According to MACE-MPA-0 (machine-learned potential), Ni1 Ru1 Si4 (space group R-3m) has a G<sub>Hill</sub> of 18.14 GPa, an E<sub>VRH</sub> of 52.36 GPa, an elastic constant C<sub>11</sub> of 172.1 GPa, an elastic constant C<sub>12</sub> of 139.0 GPa, an elastic constant C<sub>13</sub> of 135.8 GPa and an elastic constant C<sub>33</sub> of 234.9 GPa.
At the SevenNet-0 (machine-learned potential) level, C2 Si1 Ti1 (space group P3m1) shows a G<sub>Hill</sub> of 58.72 GPa, an E<sub>VRH</sub> of 161.7 GPa, an elastic constant C<sub>11</sub> of 324.6 GPa, an elastic constant C<sub>12</sub> of 164.4 GPa, an elastic constant C<sub>13</sub> of 162.0 GPa and an elastic constant C<sub>33</sub> of 351.7 GPa.
According to MEAM (force field), Co3 Cu4 (space group R-3m) has a G<sub>Hill</sub> of 63.41 GPa, an E<sub>VRH</sub> of 170.9 GPa, an elastic constant C<sub>11</sub> of 289.7 GPa, an elastic constant C<sub>12</sub> of 139.6 GPa, an elastic constant C<sub>13</sub> of 135.8 GPa and an elastic constant C<sub>33</sub> of 278.4 GPa.
According to SevenNet-0 (machine-learned potential), CuBiTe2 (space group R-3m) has a G<sub>Hill</sub> of 13.07 GPa, an E<sub>VRH</sub> of 36.41 GPa, an elastic constant C<sub>11</sub> of 65.29 GPa, an elastic constant C<sub>12</sub> of 49.55 GPa, an elastic constant C<sub>13</sub> of 47.26 GPa and an elastic constant C<sub>33</sub> of 94.70 GPa.
According to PET-MAD-S 1.6 (machine-learned potential), ordered In<sub>0.25</sub>Ga<sub>0.25</sub>Al<sub>0.5</sub>Sb (space group P3m1) has a G<sub>Hill</sub> of 25.83 GPa, an E<sub>VRH</sub> of 65.80 GPa, an elastic constant C<sub>11</sub> of 87.10 GPa, an elastic constant C<sub>12</sub> of 33.40 GPa, an elastic constant C<sub>13</sub> of 23.51 GPa and an elastic constant C<sub>33</sub> of 101.0 GPa.
At the MACE-MPA-0 (machine-learned potential) level, TiVNbCo9 (space group P4mm) shows a G<sub>Hill</sub> of 103.9 GPa, an E<sub>VRH</sub> of 267.3 GPa, an elastic constant C<sub>11</sub> of 302.5 GPa, an elastic constant C<sub>12</sub> of 161.7 GPa, an elastic constant C<sub>13</sub> of 165.0 GPa and an elastic constant C<sub>33</sub> of 290.7 GPa.
At the optB88-vdW level, WTe2 (space group R3m) shows a G<sub>Hill</sub> of 24.11 GPa, an E<sub>VRH</sub> of 59.36 GPa, an elastic constant C<sub>11</sub> of 123.7 GPa, an elastic constant C<sub>12</sub> of 28.75 GPa and an elastic constant C<sub>13</sub> of 12.48 GPa. As measured, WTe2 (Pmn21) has a Young's modulus of 149.1 GPa (monolayer).
At the PET-MAD-S 1.6 (machine-learned potential) level, ScV2N2Cl (space group P-6m2) shows a G<sub>Hill</sub> of 92.32 GPa, an E<sub>VRH</sub> of 230.4 GPa, an elastic constant C<sub>11</sub> of 249.9 GPa, an elastic constant C<sub>12</sub> of 22.65 GPa, an elastic constant C<sub>13</sub> of 126.0 GPa and an elastic constant C<sub>33</sub> of 468.8 GPa.
According to MACE-MPA-0 (machine-learned potential), Cd3 Ge1 In2 O8 (space group Cm) has a G<sub>Hill</sub> of 26.72 GPa, an E<sub>VRH</sub> of 74.32 GPa, a Poisson's ratio (Voigt–Reuss–Hill average) of 0.391, a longitudinal sound speed in the polycrystalline material of 4.816 km/s, a v<sub>t</sub> (polycrystal) of 2.041 km/s and a Debye characteristic temperature from elastic data of 283.8 K.
According to MACE-MPA-0 (machine-learned potential), Ag1 Au2 Cu3 Sn2 (space group Amm2) has a G<sub>Hill</sub> of 14.58 GPa, an E<sub>VRH</sub> of 41.40 GPa, a Poisson's ratio (Voigt–Reuss–Hill average) of 0.419, a longitudinal sound speed in the polycrystalline material of 3.073 km/s, a v<sub>t</sub> (polycrystal) of 1.144 km/s and a Debye characteristic temperature from elastic data of 149.4 K.
According to MACE-MPA-0 (machine-learned potential), ordered ZnS<sub>0.25</sub>Se<sub>0.25</sub>Te<sub>0.5</sub> (space group P2/m) has a G<sub>Hill</sub> of 26.91 GPa and an E<sub>VRH</sub> of 70.40 GPa.
According to MACE-MPA-0 (machine-learned potential), rhombohedral GeSe has a G<sub>Hill</sub> of 14.87 GPa, an E<sub>VRH</sub> of 38.24 GPa, an elastic constant C<sub>11</sub> of 80.97 GPa, an elastic constant C<sub>12</sub> of 24.92 GPa, an elastic constant C<sub>13</sub> of 23.57 GPa and an elastic constant C<sub>33</sub> of 22.89 GPa.
At the MACE-MPA-0 (machine-learned potential) level, Ba3 Hf2 O9 Zr1 (space group P4/mmm) shows a G<sub>Hill</sub> of 92.84 GPa, an E<sub>VRH</sub> of 232.4 GPa, an elastic constant C<sub>11</sub> of 296.4 GPa, an elastic constant C<sub>12</sub> of 86.30 GPa, an elastic constant C<sub>13</sub> of 85.83 GPa and an elastic constant C<sub>33</sub> of 295.8 GPa.
At the PET-OMat-S (machine-learned potential) level, Al1 Fe1 La2 O6 (space group P4/mmm) shows a G<sub>Hill</sub> of 108.9 GPa, an E<sub>VRH</sub> of 254.3 GPa, an elastic constant C<sub>11</sub> of 253.7 GPa, an elastic constant C<sub>12</sub> of 65.04 GPa, an elastic constant C<sub>13</sub> of 60.50 GPa and an elastic constant C<sub>33</sub> of 270.3 GPa.
According to PET-OMAD-S (machine-learned potential), C1 N4 Nb5 (space group R-3m) has a G<sub>Hill</sub> of 140.1 GPa, an E<sub>VRH</sub> of 362.8 GPa, an elastic constant C<sub>11</sub> of 469.9 GPa, an elastic constant C<sub>12</sub> of 184.1 GPa, an elastic constant C<sub>13</sub> of 231.7 GPa and an elastic constant C<sub>33</sub> of 420.1 GPa.
At the PET-OMat-S (machine-learned potential) level, Al3 Ru2 Ti3 (space group Pmm2) shows a G<sub>Hill</sub> of 52.83 GPa, an E<sub>VRH</sub> of 141.2 GPa, a Poisson's ratio (Voigt–Reuss–Hill average) of 0.336, a longitudinal sound speed in the polycrystalline material of 6.034 km/s, a v<sub>t</sub> (polycrystal) of 3.000 km/s and a Debye characteristic temperature from elastic data of 405.6 K.
According to PET-OMAD-S (machine-learned potential), As2 Ga2 In1 N1 (space group P3m1) has a G<sub>Hill</sub> of 22.40 GPa, an E<sub>VRH</sub> of 60.88 GPa, an elastic constant C<sub>11</sub> of 90.08 GPa, an elastic constant C<sub>12</sub> of 64.84 GPa, an elastic constant C<sub>13</sub> of 46.31 GPa and an elastic constant C<sub>33</sub> of 162.1 GPa.
At the SevenNet-l3i5 (machine-learned potential) level, ordered Hf<sub>0.5</sub>Zr<sub>0.5</sub>N (space group C2/m) (chemically ordered, C2/m) shows a G<sub>Hill</sub> of 122.3 GPa, an E<sub>VRH</sub> of 316.3 GPa, a highest zone-center phonon frequency of the computed cell of 487.8 cm^-1, an energy relative to the C2 ordering of -0.013 meV/atom, a Poisson's ratio (Voigt–Reuss–Hill average) of 0.293 and a longitudinal sound speed in the polycrystalline material of 6.355 km/s.
According to PET-OMat-S (machine-learned potential), Li2 Rb1 Se4 Sr1 (space group I4mm) has a G<sub>Hill</sub> of 15.60 GPa, an E<sub>VRH</sub> of 40.18 GPa, an elastic constant C<sub>11</sub> of 69.01 GPa, an elastic constant C<sub>12</sub> of 25.14 GPa, an elastic constant C<sub>13</sub> of 15.82 GPa and an elastic constant C<sub>33</sub> of 43.05 GPa.
According to PET-OMAD-S (machine-learned potential), Al1 In2 N4 Y1 (space group Pm) has a G<sub>Hill</sub> of 49.44 GPa, an E<sub>VRH</sub> of 132.4 GPa, a Poisson's ratio (Voigt–Reuss–Hill average) of 0.339, a longitudinal sound speed in the polycrystalline material of 5.957 km/s, a v<sub>t</sub> (polycrystal) of 2.940 km/s and a Debye characteristic temperature from elastic data of 402.3 K.
According to MACE-MPA-0 (machine-learned potential), Bi1 Lu1 Sb1 Y1 (space group R3m) has a G<sub>Hill</sub> of 32.09 GPa, an E<sub>VRH</sub> of 80.92 GPa, an elastic constant C<sub>11</sub> of 96.98 GPa, an elastic constant C<sub>12</sub> of 31.25 GPa, an elastic constant C<sub>13</sub> of 41.76 GPa and an elastic constant C<sub>33</sub> of 84.46 GPa.
At the PET-OMat-S+D3(BJ) (machine-learned potential) level, Bi1 Sb1 Te3 (space group Cm) (Cm site ordering, fraction of unlike pairs = 41%) shows a G<sub>Hill</sub> of 16.66 GPa, an E<sub>VRH</sub> of 43.32 GPa and a Poisson's ratio (Voigt–Reuss–Hill average) of 0.300.
According to PET-OMat-S (machine-learned potential), ordered Mg<sub>0.25</sub>Cd<sub>0.5</sub>Zn<sub>0.25</sub>Se (space group P1) has a G<sub>Hill</sub> of 18.15 GPa, an E<sub>VRH</sub> of 48.17 GPa, a highest zone-center phonon frequency of the computed cell of 287.1 cm^-1, an energy relative to the Amm2 ordering of 2.661 meV/atom, a Poisson's ratio (Voigt–Reuss–Hill average) of 0.327 and a longitudinal sound speed in the polycrystalline material of 3.852 km/s.
At the SevenNet-0 (machine-learned potential) level, ordered CuIn<sub>0.5</sub>Al<sub>0.5</sub>O<sub>2</sub> (space group C2/m) shows a G<sub>Hill</sub> of 46.89 GPa, an E<sub>VRH</sub> of 126.5 GPa, a Poisson's ratio (Voigt–Reuss–Hill average) of 0.349, a longitudinal sound speed in the polycrystalline material of 5.995 km/s, a v<sub>t</sub> (polycrystal) of 2.885 km/s and a Debye characteristic temperature from elastic data of 418.7 K.